Calculated properties

| Compound | Symmetry | Case | Functional | net magnetic moment μ [Bohr magnetons per atom] |
|---|---|---|---|---|
| Ni4 Re1 Y1 | F4̄3m | using the YMnNi₄ cell parameters | PBEsol | 0.55 |
| Cs1 K2 Mn1 Se4 | I4̄2m | magnetic ordering: UUD | HSE06 | 0.08 |
| Al1 B4 Mn2 Mo1 | Pmmm | - | rSCAN | 0.46 |
| manganese mononitride (MnN) | I4/mmm | (001) plane strained biaxially by +1% | PBEsol+SOC | 0.00 |
| Mg1 O3 V1 | Cmcm | (100) plane strained biaxially by +2.4%, remaining dimensions unchanged | TASK | 0.20 |
| F1 Mo1 Te2 | R3̄m | using the CrTe₂F cell parameters | MS-B86bl | 0.39 |
| Br12 Os1 Se2 | C2/m | - | r²SCAN | 0.13 |
| Al3 Cu1 Ti2 | P6₃/mmc | strained +2.4% in shear between [112̄0] and [0001] | r²SCAN | 0.28 |